compound & system & method & z − z_mid, with z_mid the mid-plane of the sheet [Å] & Sc Bader charge [e] & shortest Sc-Se distance [Å] & shortest Sc-Hf distance [Å] & E_def(sheet) [eV] \\
\hline
Sc/1T-HfSe2 monolayer with one upper-face Se monovacancy (one Sc atom, no substrate) & at the transition state for passing through & r2SCAN+rVV10 & 0.02 & 1.57 & 2.50 & 3.08 & 3.78 \\